Compound  Space group  Case  Theory  Remark  Result
bismuth scandium aluminum oxide (Bi2ScAlO6)  R3  +1.5% biaxial strain in the (0001) plane, other dimensions held  N12-SX  -  computed energy band gap 4.4 eV
barium ruthenium arsenide (BaRuAs)  P4/nmm  -1% biaxial strain in the (001) plane  r²SCAN  -  electronic density of states near the Fermi level (within about 0.2 eV) 0.613 states/eV per atom; strain energy 2.152 meV per atom; average in-plane stress (tensile positive) -1.194 GPa
vanadium tantalum carbide (VTaC)  P21/m  -  GGA-PBEsol  -  bulk resistivity at room temperature 26 μΩ-cm
Ni6SnPb intermetallic  Cmmm  -  PET-OMat-S (machine-learned potential)  -  Voigt–Reuss–Hill shear modulus 47.24 GPa; modulus of elasticity (Hill average) 128.3 GPa; highest phonon frequency at q = 0 for the cell used in the calculation 247.6 1/cm; mixing enthalpy with respect to I4/mmm Ni3Sn and I4/mmm Ni3Pb 2.384 meV per atom; polycrystalline Poisson's ratio ν (Hill average) 0.358; isotropic aggregate VP 4.500 km s⁻¹
Ti2AgAl3 intermetallic  Cmmm  -  PET-OMat-S (machine-learned potential)  without LO-TO splitting  highest optical phonon frequency at Γ 329 1/cm
cadmium nitride (Cd3N2)  P63/mmc  -  GGA-PBEsol  -  lowest zone-center optical phonon frequency (negative if imaginary) 40.06 1/cm
ordered Nb0.5Ta1.5Ru  Amm2  -  SevenNet-l3i5 (machine-learned potential)  -  Voigt–Reuss–Hill shear modulus 31.00 GPa; modulus of elasticity (Hill average) 88.75 GPa; highest phonon frequency at q = 0 for the cell used in the calculation 178.2 1/cm; polycrystalline Poisson's ratio ν (Hill average) 0.431; isotropic aggregate VP 4.325 km s⁻¹; transverse elastic wave velocity in the polycrystal 1.504 km s⁻¹
Na2SnBr4  Cmmm  -  GGA-PBEsol  -  lowest zone-center optical phonon frequency (negative if imaginary) 38.31 1/cm; orientationally averaged electronic relative permittivity εr,∞ 3.757; long-wavelength index of refraction (isotropic average) 1.938
HfSn3O8  P-4m2  -1.5% uniaxial strain along [001], other dimensions held  r²SCAN  -  computed Eg^dir 3.312 eV
InAg2Sb  Pmmm  -  OFR2  doubtful: it relaxed to a cell whose proportions differ from the given one's by over 8%  average volume per atom 23 Å³/atom
ordered Cd0.25Hg0.25Zn0.5S  R3m  -1.5% uniaxial strain along [11-20]  HSE06  -  computed Eg^dir 1.611 eV; strain energy 1.046 meV per atom; stress along the uniaxial loading direction (positive for tension) -0.985 GPa
AgGa5Te8  P-42m  -  HSE06  -  computed Eg^dir 1.048 eV